Q: What does rVV10 give for SnMo<sub>2</sub>TiS<sub>8</sub> (space group P2/m)?
A: The formation energy is -0.8 eV/atom.

Task: estimate the PET-OMat-S (machine-learned potential) result for HgZn<sub>3</sub>Cu<sub>4</sub>La<sub>2</sub> (space group C222).
Answer: formation energy -0.2 eV/atom

Q: What does PET-MAD-S 1.6 (machine-learned potential) give for ZnAgRbSe<sub>2</sub> (space group Cmme)?
A: The formation energy is -0.9 eV/atom.

Q: What does MACE-MPA-0 (machine-learned potential) give for SnCs<sub>2</sub>H<sub>6</sub> (space group P-3m1)?
A: The formation energy is -0.1 eV/atom.